Simulation summary

- VCo$_2$Si$_2$ (I4/mmm, #139): r2SCAN formation energy per atom -0.26 eV atom⁻¹
- AgMgF$_4$ (P2$_1$/c, #14): PBEsol formation energy per atom -2.27 eV atom⁻¹
- La$_2$AsS (P4/mmm, #123): r2SCAN+D3(BJ) formation energy per atom -2.22 eV atom⁻¹
- NiIrCaP$_2$ (I$\bar{4}$m2, #119): OFR2 formation energy per atom -0.79 eV atom⁻¹
- AgPt$_2$S$_3$ (P$\bar{3}$m1, #164): HSE06 formation energy per atom -0.45 eV atom⁻¹
- VIr (I41/amd): r2SCAN formation energy per atom -0.50 eV atom⁻¹
- MgBe$_4$Se$_4$Te (Imm2, #44): mBEEF formation energy per atom -0.84 eV atom⁻¹
- RuV$_2$ (I4/mmm, #139): r2SCAN formation energy per atom -0.38 eV atom⁻¹
- LaLu3S4F4 (Imm2): LDA (remark: doubtful: it includes the strain energy of another functional's geometry) formation energy per atom -3.09 eV atom⁻¹
- MoV$_2$ (I4/mmm, #139): PET-OMAD-S (machine-learned potential) formation energy per atom -0.10 eV atom⁻¹
- Ti3Pt4 (I4/mmm): PET-OMat-S (machine-learned potential) formation energy per atom -0.83 eV atom⁻¹
- AgAuScY (F$\bar{4}$3m, #216): HSE06 (remark: doubtful: it includes the strain energy of another functional's geometry) formation energy per atom -0.59 eV atom⁻¹
- InZnCa (I4/mmm, #139): LDA formation energy per atom -0.34 eV atom⁻¹
- SnAu$_2$Cu$_3$ (C2/m, #12): r2SCAN formation energy per atom 0.00 eV atom⁻¹
- ZnFeMn$_2$ (F$\bar{4}$3m, #216): PET-OMat-S (machine-learned potential) formation energy per atom 0.13 eV atom⁻¹
- CaBaTe$_2$ (R3m, #160): PBEsol formation energy per atom -1.65 eV atom⁻¹
- CaPtCN (P4/nmm): LDA (remark: doubtful: it includes the strain energy of another functional's geometry) formation energy per atom -0.53 eV atom⁻¹
- Ti$_2$CSb (R$\bar{3}$m, #166): MS1 formation energy per atom -0.69 eV atom⁻¹
- SnRu$_3$CaGe (P$\bar{6}$m2, #187): PET-OMat-S (machine-learned potential) formation energy per atom -0.09 eV atom⁻¹
- AlNaCs$_2$BrF$_5$ (I4mm, #107): r2SCAN+D3(BJ) formation energy per atom -3.11 eV atom⁻¹
- AlPd$_6$Ta (P4/mmm, #123): PBEsol formation energy per atom -0.63 eV atom⁻¹
- YScPdZn (Amm2): PET-OMat-S (machine-learned potential) formation energy per atom -0.59 eV atom⁻¹
- Ag4SiGeSe6 (Cm): PBEsol formation energy per atom -0.17 eV atom⁻¹
- Cu$_2$Cs$_2$SSe (Amm2, #38): PBEsol formation energy per atom -0.73 eV atom⁻¹